Computed values

| Compound | Space group | Method | Volume per atom [Å3/atom] |
|---|---|---|---|
| triclinic Ga2RuFe3 | P1 | DFT-r2SCAN | 13.0 |